1. Ca-Ti co-doped wurtzite AlN with 12.5% Ca and 12.5% Ti on the cation sites, zero external stress, single Al$_{36}$Ca$_6$Ti$_6$N$_{48}$ SQS cell, concerted ferroelectric switching via layered hexagonal geometry: HSE06 on r2SCAN+rVV10 geometries calculated band gap (at the transition state) 2.06 eV
2. CaSi2 in R-3m, interstitial Ca: PBEsol (remark: the same calculation in r2SCAN missed its lab check on diffusion in compounds) migration barrier (in the basal plane) 0.60 eV, activation energy of diffusion, formation plus migration (in the basal plane, stoichiometric crystal at 300 °C) 4.21 eV
3. first intermediate in the aqueous cleavage of the Si-Si bond of Si(OH)3-SiH3 (a cluster model of silicon) by OH⁻, 3 further explicit waters, etchant at 1 mol/L, associative path; at this point: adduct: ωB97M-V/SMD//B3LYP-D4 Si-Si Wiberg bond order (bond to the leaving group) 0.84, intrinsic atomic orbital charge on the central Si 1.54 e, intrinsic atomic orbital charge on the leaving Si 0.23 e
4. gas-phase reaction AlEt → Al + Et: a collision-limit estimate on PBE0-D3(BJ) (remark: not checked against measurements) log10 of an upper bound on the high-pressure rate constant in s⁻¹ (200 °C) -11.9, log10 of an upper bound on the high-pressure rate constant in s⁻¹ (300 °C) -6.9, log10 of an upper bound on the high-pressure rate constant in s⁻¹ (400 °C) -3.3
5. gas-phase protolysis Ni(CH2CHCH2)Cp + HCl → NiCpCl + CH3CHCH2: PBE0-D3(BJ)//ωB97X-D3(BJ) (remark: the same calculation in ωB97M-V missed its lab check on transition metals' reaction enthalpies) reaction enthalpy at 298 K -75.2 kJ/mol
6. amorphous In2O3, In atom (bonded to 5 O and 1 H; to 6 O without the defect; 2.34 Å from the defect) at an O vacancy holding two H (charge +2; as one H on metal and a hydroxyl; the missing O was bonded to 4 In; nearest metals In at 1.9 Å, In at 2.2 Å, In at 2.3 Å, In at 2.5 Å and In at 3.7 Å): r2SCAN (remark: not checked against measurements; a learned potential made the glass; without the cell's charged background, about 0.2 eV higher per unit of positive charge; with the core hole its sign may differ) initial-state In 1s binding-energy shift (relative to its element's mean in the defect-free film) 0.20 eV, initial-state In 1s binding-energy shift (relative to the same atom without the defect) 0.46 eV
7. Si2ON2 in Cmc21, Ga on Si's site: DD-RSH-CAM distance from the Ga atom to its nearest neighbour, O (charge +1) 1.74 Å, displacement of the Ga atom from the lattice site (charge +1) 0.17 Å, distance from the Ga atom to its nearest neighbour, O (charge 0) 1.76 Å, displacement of the Ga atom from the lattice site (charge 0) 0.18 Å, distance from the Ga atom to its nearest neighbour, O (charge -1) 1.79 Å, displacement of the Ga atom from the lattice site (charge -1) 0.06 Å
8. polar α-In$_2$Se$_3$-type monolayer Ga$_2$Se$_3$ covered with a monolayer of ZrS$_2$, (1×1)/(1×1) heterostructure, polar layer lattice-matched by strain and polarized away from the ZrS$_2$ on its six-coordinate side: rev-vdW-DF2 with spin-orbit coupling (remark: not checked against measurements) valence band offset (ZrS2's edge minus the polar layer's) -0.699 eV, valence band edge of ZrS2 relative to the vacuum below the polar layer -5.349 eV, conduction band offset (ZrS2's edge minus the polar layer's) -0.554 eV, conduction band edge of ZrS2 relative to the vacuum below the polar layer -4.297 eV
9. charge-compensated Al/Ti co-doped polar orthorhombic ZrO$_2$ (Pca2_1) with Al on 12.5% and Ti on 6.25% of cation sites and vacancies on 3.12% of O sites, cell relaxed to zero stress, single Zr$_{26}$Al$_4$Ti$_2$O$_{62}$ SQS, all units switched together via the tetragonal structure: r2SCAN+rVV10 (remark: not checked against measurements; the tetragonal structure is distorted; the reversed state isn't stable) barrier to reach the tetragonal phase 10.3 meV per formula unit
10. gaseous SiH(nPr), name: hydrido(propyl)silicon: ωB97M-V//ωB97X-D3(BJ) (remark: not checked against measurements) adiabatic electron affinity 0.65 eV
11. Ni-substituted Pbca ZrO$_2$ (antipolar orthorhombic), Ni/(all cations) = 3.12%, compensating O vacancy site fraction = 1.56%, zero pressure, one Zr$_{31}$NiO$_{63}$ SQS: HSE06 on r2SCAN+rVV10 geometries (remark: not checked against measurements) calculated band gap (counting any defect levels) 4.63 eV
12. reaction Rh(CH2CHCH2)(CO)2(g) + 1/2 CH3OH(g) → Rh(s) + CH3CHCH2(g) + 1/2 HCHO(g) + 2 CO(g): CCSD(T) with measured sublimation enthalpies reaction enthalpy at 298 K 0.42 eV
13. wurtzite GaN in P63mc, As on N's site next to a vacancy of Ga, net spin 0 μB at charge -1 and 1 μB at charge -2: r2SCAN (remark: the same atoms are lower as another defect; one charge is never the lowest (negative U); such values missed their lab check) relaxation energy (charge -1, from the geometry of charge -2) 0.47 eV, Huang Rhys factor (charge -1, from the geometry of charge -2) 14, effective phonon energy (charge -1, along the -1/-2 configuration coordinate) 27 meV, relaxation energy (charge -2, from the geometry of charge -1) 0.54 eV, Huang Rhys factor (charge -2, from the geometry of charge -1) 16, effective phonon energy (charge -2, along the -1/-2 configuration coordinate) 28 meV
14. I loss from SiI$_2$OCH(CH$_2$N(CH$_3$)$_2$)(CH$_3$)* to give SiIOCH(CH$_2$N(CH$_3$)$_2$)(CH$_3$)* + I* on the Ni/Si-terminated (111) facet of NiSi: harmonic transition-state theory on r2SCAN+rVV10//rev-vdW-DF2 (remark: the same calculation in rev-vdW-DF2 missed its lab check on barriers) log10 of the forward rate constant in s⁻¹ (200 °C) 11.6, log10 of the forward rate constant in s⁻¹ (300 °C) 11.8, log10 of the forward rate constant in s⁻¹ (400 °C) 12.0, log10 of the backward rate constant in s⁻¹ (300 °C, per site at unit coverages) 7.9
15. clean Cu(111) compared with amorphous SiO$_2$ with an OH density of 4.1 nm⁻², initial uptake of (cyclopentadienyl)tris(dimethylamido)hafnium after the inhibitor pyrrole (100 Pa; a layer with a one-molecule gap in each cell wherever it stays), under 10 Pa of precursor: transition-state theory on r2SCAN+rVV10 (no better than guessing on published processes) (remark: this method missed its lab check on sticking probabilities; first steps on ideal surfaces, not a film's selectivity; one patch of a glass that a learned potential made; the slab has a lower form; this approach missed its lab check on selectivity; uptake on Cu(111) is rough; uptake on SiO2 is rough) log10 of the uptake rate on Cu(111) over that on SiO2 (150 °C) -0.6, log10 of the uptake rate on Cu(111) over that on SiO2 (250 °C) -1.7, log10 of the uptake rate on Cu(111) over that on SiO2 (350 °C) -2.4
16. Ta$_2$N in No. 164, random distribution of C on the N sublattice, N-site fraction 18%, overall site fraction 6.1/100: PBEsol density of states at the Fermi level 0.37 states/(eV atom)
17. reaction Cu(acac)2* → Cu(CH3C(O)CHC(CH2)O)(acac)* + H* on Al-terminated θ-CuAl2(001) precovered with 1.1 acac per nm², 1.83 nm² cell, acac: acetylacetonate: harmonic transition-state theory on optB88-vdW//rev-vdW-DF2 (remark: the same calculation in rev-vdW-DF2 missed its lab check on clean surfaces' barriers; it may split as it lands; may be too fast, as any rise to the separated fragments isn't counted) log10 of the forward rate constant in s⁻¹ (200 °C) 4.3, log10 of the forward rate constant in s⁻¹ (300 °C) 5.7, log10 of the forward rate constant in s⁻¹ (400 °C) 6.6
18. interstitial molecular H$_2$ in amorphous In-Ga-Zn-O with In:Ga:Zn of 4:1:1, average over sites adjacent to voids: HSE06 (remark: a learned potential made the glass; not checked against measurements) lowest single-hop barrier (charge 0, from H2 to one H on metal and a hydroxyl) 0.52 eV, lowest single-hop barrier (charge 0, H2 moves to another place) 0.96 eV
19. a-HfO$_2$ between platinum (111) contacts, Pt atom (bonded to 1 O at 2.03 Å and 9 Pt at 2.70 to 3.00 Å; in the electrode's outer plane) in a stack: r2SCAN (remark: one small model of the interface; the stack has a lower, rebuilt form) Bader charge of Pt (ground state) 0.14 e
20. Mo(O$_2$CH) → Mo + O$_2$CH (gas phase): B2GP-PLYP-D3(BJ)//ωB97X-D3(BJ) (remark: not checked against measurements) bond dissociation energy at 0 K 3.93 eV
21. the reaction Ni(CH2CHCH2)(Cp)* → Ni(cyclo[CCHCHCHCH])(CH2CHCH2)* + H* on Ni(111): rev-vdW-DF2 (remark: this method missed its lab check) activation barrier from the adsorbed reactant 0.55 eV, energy of the transition state relative to the gas-phase reactant -0.53 eV
22. EtCOOH adsorbed on fluorinated monoclinic HfO2(-111), with 18.3 F per nm², molecular adsorption, coverage 0.76 nm⁻²: rev-vdW-DF2//r2SCAN+rVV10 (remark: not checked against measurements; the surface is metastable, as it has a lower form; a bond of the surface opens) adsorption energy (negative if bound) -1.27 eV
23. one Cr atom on a substrate-free 1T-PtS$_2$ single layer with an isolated S vacancy in the upper atomic plane of S, saddle-point geometry for through-sheet diffusion: r2SCAN+rVV10 deformation energy of the sheet 3.13 eV
24. α-Al2O3 in R-3c, N on O's site next to a vacancy of Al, charge -3, spin 1/2, about C1 symmetry, nucleus: Al with 1 N at 1.82 Å and 5 O at 1.89 to 2.01 Å, 1.82 Å from the atom with the most spin: HSE06 (remark: the isotropic part lacks core polarization) isotropic ²⁷Al hyperfine coupling a -40.0 MHz, axial ²⁷Al hyperfine coupling b (A∥ = a + 2b) -0.93 MHz
25. water-induced Ge–Si bond scission in aqueous Ge(GeH$_3$)$_2$(OH)-SiH$_3$ (a molecular model of SiGe), direct reaction in pure water with 3 more waters included explicitly, no intermediate adduct: r2SCAN-D4/SMD//B3LYP-D4 (remark: this method missed its lab check; the change with temperature is unreliable; ωB97M-V's barriers for Ge and SiGe are far above those from measured etch rates) log10 of the Eyring rate per bond in s⁻¹ (80 °C, in pure water) -12.5, log10 of the Eyring rate per bond in s⁻¹ (160 °C, in pure water) -9.4
26. otherwise H-covered Si(001)-2×1 with rebonded SB steps, reaction BH3(g) → BH2* + H* (dissociative adsorption; BH2 goes to the Ge atom and H to the Si atom) at two neighbouring rebonded atoms at a step's foot (bare Si and bare Ge), 4.73 nm² cell: r2SCAN+rVV10 (remark: this method missed its lab check on barriers; a lower path may exist; no saddle was found) activation barrier (from the start of the path) 0.00 eV
27. an O vacancy near the interface of orthorhombic Hf0.5Zr0.5O2(100) on amorphous SiO2, 2.1 Å into the amorphous SiO2 from interface 2, at a site bonded to 2 Si: HSE06 (remark: one site in one model; a metastable level; not converged with the cell's size; this method missed its lab check) transition level above valence band of orthorhombic Hf0.5Zr0.5O2 (+2/+1) 2.36 eV, transition level below conduction band of orthorhombic Hf0.5Zr0.5O2 (+2/+1) 3.20 eV, transition level above valence band of amorphous SiO2 (+2/+1) 2.87 eV, transition level below conduction band of amorphous SiO2 (+2/+1) 4.61 eV
28. gaseous CO2, 10 Pa diluted in 100 Pa N$_2$: unimolecular rate theory on PBE0-D3(BJ) (remark: the same calculation in ωB97M-V missed its lab check on main-group rates; the fastest channel needs a change of spin, so may be far slower) log10 of an upper bound on the total one-step unimolecular decomposition rate in s⁻¹ (100 °C) -66.7, log10 of an upper bound on the total one-step unimolecular decomposition rate in s⁻¹ (200 °C) -50.4, log10 of an upper bound on the total one-step unimolecular decomposition rate in s⁻¹ (300 °C) -39.8, log10 of an upper bound on the total one-step unimolecular decomposition rate in s⁻¹ (400 °C) -32.4
29. polar α-In$_2$Se$_3$-type monolayer Ga$_2$Se$_3$ covered with a monolayer of SnS$_2$, 1×1 top layer, 1×1 polar bottom layer strained to fit, its intrinsic dipole pointing to SnS$_2$ above its fourfold side: r2SCAN+rVV10 (remark: not checked against measurements; rough, as the gap is nearly or fully closed) valence band maximum relative to the vacuum above (at 0.24 of the way from Γ to M) -5.173 eV, share of the valence band maximum on layer 1 from the bottom 100 %, share of the valence band maximum on layer 2 from the bottom 0.00 %, conduction band minimum relative to the vacuum above (at M) -5.185 eV, share of the conduction band minimum on layer 1 from the bottom 3 %, share of the conduction band minimum on layer 2 from the bottom 97 %
30. the aqueous cleavage of the Si-C bond of Si(NH2)3-CH2SiH3 (a cluster model of SiCN) by water, 3 further explicit waters, in pure water, associative path: ωB97M-V/C-PCM//B3LYP-D4 (remark: this method missed its lab check; probably overstates the barrier, as another protonated group would leave first) Gibbs energy barrier at 25 °C (largest rise from the reactants or any minimum reached first, even off the path) 126.6 kJ/mol, log10 of the Eyring rate per bond in s⁻¹ (25 °C, in pure water) -9.4
31. Ta in Im-3m, Cd on Ta's site at the top of the slip by 1/2[1-11] on (110): r2SCAN (remark: not checked against measurements) segregation energy (on the site nearest the fault plane, negative if bound) 0.018 eV, change in the fault energy per 1% of sites (estimated for a dilute random solution) 8.1 mJ/m²
32. gas-phase reaction RuO4 + Si(NH2)3 → RuO3 + Si(O)(NH2)3, second reactant: a molecular model of a K centre, which is a threefold Si with an unpaired electron; surface modeled: silicon nitride: ωB97X-D3(BJ) Ru-O distance (reacting bond in the first reactant) 1.66 Å, Ru-O Mayer bond order (reacting bond in the first reactant) 1.58, Hirshfeld charge on the Ru in the first reactant 1.07 e